| Compound | Space group | Theory | Remark | Highest zone-center phonon frequency [cm-1] |
|---|---|---|---|---|
| CdTiO2Se | No. 123 | RPBE | without LO-TO splitting | 395 |